First-principles data

Ag6CaSr2 (P6/mmm, #191), (10-10) face, 21.2 Å slab; SCAN+rVV10; workfunction: 3.42 eV